Calculated properties

Compound & Space group & System & Theory & Remark & Result \\
\hline
the gas-phase dissociative electron attachment e⁻ + ZrCl2(OMe) → ZrCl(OMe)⁻ + Cl & - & - & r2SCAN-D4//ωB97X-D3(BJ) & not checked against measurements & thermodynamic threshold (T = 0 K) 4.61 eV \\
beta-Si3N4 & P63/m & Mn on Si's site, charge 0, spin 3/2, about Cs symmetry, nucleus: N with 2 Si at 1.75 Å and 1 Mn at 1.80 Å, 1.8 Å from the atom with the most spin & r2SCAN on HSE06 geometries & - & quadrupolar coupling constant C_Q for nitrogen-14 -1.62 MHz; net spin within the atom's Voronoi cell 0.008 electrons \\
gas-phase reaction PH2(OEt) → PH + EtOH & - & - & transition-state theory on r2SCAN-D4//PBE0-D3(BJ) & not checked against measurements; the products need a change of spin & log10 k_uni (s⁻¹) in the high-pressure limit at 200 °C -14.6; log10 k_uni (s⁻¹) in the high-pressure limit at 300 °C -9.7; log10 k_uni (s⁻¹) in the high-pressure limit at 400 °C -6.2 \\
amorphous In-Ga-Zn-O (In:Ga:Zn = 2:1:2) & - & In atom (neighbours O at 2.08, 2.12, 2.14, 2.21 and 2.28 Å; nearest metal Zn at 3.05 Å; 3.85 Å from the defect) at interstitial H (charge +1; as a hydroxyl; nearest metals Ga at 2.3 Å, Zn at 2.4 Å, Ga at 2.5 Å, Ga at 2.9 Å and In at 3.3 Å) & r2SCAN ΔSCF & not checked against measurements; a learned potential made the glass; includes a lasting rearrangement of the glass; without the cell's charged background, about 0.2 eV higher per unit of positive charge & In 3d core-level shift (CLS) from the mean In binding energy in the pristine film 0.25 eV \\
monoclinic HfO2 & P21/c & Sn on Hf's site & DD-RSH-CAM & - & (0/2-) transition level above the valence band 5.28 eV; (0/2-) transition level below the conduction band 1.50 eV \\
reaction of Al(N(CH₃)₂)3* with CuI* to form Al(N(CH₃)₂)3I* and Cu* on aluminum-terminated θ-CuAl₂(001) & - & - & harmonic transition-state theory on RPBE//rev-vdW-DF2 & the saddle is only one stage's, and another may be higher; DFT didn't follow the whole path & log10 of the forward reaction rate per site in s⁻¹ at unit coverages and 200 °C -3.5; log10 of the forward reaction rate per site in s⁻¹ at unit coverages and 300 °C -0.9; log10 of the forward reaction rate per site in s⁻¹ at unit coverages and 400 °C 1.0 \\
butanal adsorbed on α-cristobalite SiO2(101) with 4.9 single silanols per nm² & - & coverage 0.61 per nm², intact & r2SCAN+rVV10 & at best metastable, as a reacted form is lower in r2SCAN+rVV10 & Bader charge on the adsorbate (net, positive for electron loss) 0.05 e; shift in the local vacuum level above the surface upon adsorption -0.44 eV \\
gaseous GeBr3I & - & name: tribromoiodogermane & r2SCAN-D4//ωB97X-D3(BJ) & this method's mean absolute error is over its lab check's limit & IE_v 9.58 eV \\
Ti & P6₃/mmc & Al randomly substituted for Ti, defect-to-lattice-site ratio 6.2:100 & LDA on PBEsol geometries & - & DOS at E_F 0.97 states/(eV atom) \\
adsorbed cyclo[C(CH₂CH₃)CH₂CH₂CH₂CH₂] on the Si-terminated IrSi(011) surface (axes b < a < c) & - & - & RPBE//rev-vdW-DF2 & the same calculation in rev-vdW-DF2 missed its lab check & formation energy ΔE_f with respect to gaseous CH₄ and H₂ 6.32 eV \\
gas-phase dissociative electron attachment e⁻ + BCl2(OSiMe3) → BCl2 + OSiMe3⁻ & - & - & ωB97M-V//ωB97X-D3(BJ) & not checked against measurements & thermodynamic threshold (T = 0 K) 3.68 eV \\
gas-phase ion-pair formation e⁻ + PH2(vinyl) → PH2⁻ + C2H3⁺ + e⁻ & - & - & CCSD(T)//ωB97X-D3(BJ) & not checked against measurements & thermodynamic threshold (T = 0 K) 10.81 eV \\
interstitially incorporated O₂ molecule in amorphous indium-zinc oxide (In:Zn molar ratio of 1:5) & - & - & DFT-r2SCAN & a learned potential made the glass; not checked against measurements, and a related check on crystals missed & standard deviation of the transition level ε(-1/-2) over void-adjacent sites 0.40 eV \\
the aqueous oxidation of the Si-Si bond of SiH2(OH)-SiH(SiH3)2 (a cluster model of silicon) by HO2⁻ & - & 3 further explicit waters, etchant at 1 mol/L, multistep oxidation & r2SCAN-D4/SMD//B3LYP-D4 & this method missed its lab check & Gibbs free energy barrier at 25 °C (largest rise from the reactants or any preceding minimum) 32.2 kJ/mol; per-bond log10 TST rate (rate in s⁻¹) for 1 M etchant at T = 25 °C 7.1 \\
amorphous Ga-Zn oxide (Ga:Zn = 1:5) & - & Zn atom (bonded to 3 O; to 4 O without the defect; 2.63 Å from the defect) at an O vacancy holding one H (charge +1; as H on metal; the missing O was bonded to 1 Ga and 2 Zn; nearest metals Ga at 1.9 Å, Zn at 2.0 Å, Zn at 2.6 Å, Zn at 2.8 Å and Zn at 2.9 Å) & DFT-r2SCAN & such values missed their lab check; a learned potential made the glass; includes a lasting rearrangement of the glass & ⁶⁷Zn quadrupole coupling C_Q (eQV_zz/h) 51.8 MHz; electric field gradient asymmetry parameter 0.64 \\
Cl solute atom at the [001] symmetric tilt Σ5 (310) grain boundary in face-centred cubic Cu & - & solute concentration at the boundary of 1 atom/0.81 nm² & DFT-r2SCAN & only its sign was checked against measurements & Rice-Wang strengthening energy per solute atom (positive = strengthening, negative = embrittling), solute in its most stable site on either fracture surface -2.99 eV; areal change in separation energy caused by the solute, for the most favorable site on either fracture surface -0.59 J/m2 \\
an isolated pair of neutral B and Kr atoms & - & lowest electronic state found, relative to the separate atoms & scalar-relativistic r2SCAN & not checked against measurements & interaction potential at an internuclear distance of 2.6 Å 0.100 eV; interaction potential at an internuclear distance of 2.8 Å 0.029 eV; interaction potential at an internuclear distance of 3 Å -0.003 eV \\
tricarbonyl(1,3-cyclohexadiene)ruthenium adsorbed on bare RuAl(110) & - & molecular adsorbate, areal density 1.00 nm⁻² & rev-vdW-DF2 & the same calculation in r2SCAN+rVV10 missed its lab check & binding energy to the surface (negative if bound) -3.90 eV \\
4H-SiC & P63mc & interstitial C, 4H polytype, charge -2, on the C site with 4 Si at 1.89 Å & DFT-r2SCAN & - & q_Bader(C) for one atom 3.1 Å from the defect center -2.74 e; q_Bader(Si) for one atom 3.2 Å from the defect center 2.72 e; q_Bader(C) for one atom 3.3 Å from the defect center -2.74 e; q_Bader(Si) for one atom 3.4 Å from the defect center 2.71 e; q_Bader(C) for one atom 3.6 Å from the defect center -2.73 e \\
baddeleyite (ZrO₂) & - & O interstitial next to H at an interstitial site, global-minimum configuration found for each charge state & DFT-HSE06 & not checked against measurements & minimum eigenvalue of the elastic dipole tensor P(q = +1), electron chemical potential at the VBM (positive for a defect that expands the host) 1.5 eV; middle eigenvalue of the elastic dipole tensor, charge state +1, E_F at the valence band maximum (positive for lattice expansion) 5.5 eV; largest principal elastic dipole component, q = +1, Fermi level referenced to and set at the VBM (positive sign for lattice dilation) 8.9 eV \\
an O vacancy near the interface of amorphous SiO2 on amorphous InGaZnO4 & - & 6.4 Å into the amorphous InGaZnO4 from interface 1, total charge 0, reaction: the O vacancy + H2 → 2 H on its cations & HSE06 + transition-state theory with a kT/h prefactor & one path at one site in one model; the reactants have a lower arrangement; not checked against measurements & log10(k_forward [s⁻¹]), ZPE included, at 125 °C 10.9; log10(k_forward [s⁻¹]), ZPE included, at 400 °C 12.0 \\
amorphous In-Ga-Zn-O (In:Ga:Zn = 1:1:2) & - & O atom (bonded to 1 In and 3 Zn; 3.26 Å from the defect) at an O vacancy holding one H (charge -1; as H on metal; the missing O was bonded to 1 In, 1 Ga and 2 Zn; nearest metals In at 1.7 Å, In at 2.1 Å, Zn at 2.2 Å, Ga at 2.7 Å and Zn at 3.2 Å) & HSE06 on r2SCAN geometries & such values missed their lab check; a learned potential made the glass; metals trap two of the electrons, and in HSE06 such forms are almost never as stable as charge +1; includes a lasting rearrangement of the glass & electric quadrupole coupling constant C_Q of the O-17 nucleus -0.91 MHz \\
wurtzite GaN with 25% Yb on the cation sublattice & - & no applied stress, one SQS realization with cell contents Ga₃₆Yb₁₂N₄₈ & r2SCAN+rVV10 & - & mean Bader net atomic charge on gallium 1.64 e; mean Bader net atomic charge on ytterbium 1.94 e; mean Bader net atomic charge on nitrogen -1.71 e \\
gas-phase dissociation Ir(C5Me5)(C2H4)2⁺ → Ir(C5Me5)(C2H4)⁺ + C2H4 & - & - & ωB97M-V//ωB97X-D3(BJ) & not checked against measurements & E_diss at 0 K 1.77 eV \\
O₂(ads) → 2 O(ads) on acac-covered Ir(111) (1.9 ligands nm⁻²) & - & 1.61 nm² cell, acac: acetylacetonate & harmonic transition-state theory on rev-vdW-DF2 & this method missed its lab check on clean surfaces' barriers; the barrier may be too high, as the path starts above the reactants' lowest state & log10 of the site-normalized backward rate constant in s⁻¹ at unit coverages, 300 °C -7.9 \\
aqueous ligand substitution [MoO₂(O₂)(H₂O)₂] + H₂O₂ → [MoO(O₂)₂(H₂O)₂] + H₂O & - & ligand, in any protonation state: peroxide & r2SCAN-D4/SMD//B3LYP-D4 with no outer waters & not checked against measurements, and ωB97M-V/SMD's mean absolute error on binding constants is 8.1 log units & log K_eq at 25 °C 7.6 \\
intact In–O bond near the amorphous HfO₂/amorphous In₂O₃ interface & - & 1.1 Å into the amorphous In2O3 from interface 2, total charge 0, reaction: In-O + H2 → In-H + H-O & HISS & one path at one site in one model; an end point may not be fully relaxed; not checked against measurements & initial-state energy, E_IS, with the lone neutral site and H₂ in the gas phase as the energy zero 0.80 eV; apparent reaction barrier measured from the isolated neutral site and gaseous H₂ 1.02 eV; final-state energy relative to the isolated neutral site and gas-phase H₂ 0.29 eV \\
the reaction AlH(EtCp)* → Al(EtCp)* + H* on Al/Co-terminated CoAl(110) & - & - & optB88-vdW//rev-vdW-DF2 & the same calculation in rev-vdW-DF2 missed its lab check & activation energy (E_a) relative to the adsorbed reactant state 0.03 eV \\
Ruddlesden-Popper Sr3Ti2O7 with 1 La for Sr and 1 Sc for Ti in 2 formula units & - & lowest arrangement found, stress-free, space group P1, the ideal Ruddlesden-Popper cell's axes a ≤ b, single domain at 0 K and fixed strain & r2SCAN+rVV10 with PBEsol's Born charges and ε∞ & this method missed its lab check; the cell is polar, so this may be a frozen ferroelectric's response & minimum eigenvalue of the total (electronic + ionic) dielectric tensor 23.8; intermediate principal static dielectric constant 58.3; maximum principal static relative permittivity 92.5 \\
oxygen vacancy in amorphous In–Ga–O (In:Ga = 1:1) & - & site mean, E_F set to the CBM, μ = ½E(O₂) & DFT-HSE06 & a learned potential made the glass; not checked against measurements & charged-state formation energy (q = +2) 3.04 eV \\
appearance of Cl⁺ from gaseous CHFCl under electron impact (co-products: CHF + 2 e⁻) & - & - & PBE0-D3(BJ)//ωB97X-D3(BJ) & not checked against measurements & thermodynamic threshold (T = 0 K) 16.77 eV \\
amorphous InGaZnO₄ surface with an OH density of 6.9 nm⁻² & - & reaction Mo(CO)6 → Mo(CO)5* + CO, A = 1.16 nm² per cell & optB88-vdW//r2SCAN+rVV10 & r2SCAN+rVV10 missed its lab check on barriers; one patch of a glass that a learned potential made; the slab has a lower form & E_a from the adsorbed state 1.14 eV; apparent activation energy relative to the separated reactants 0.23 eV \\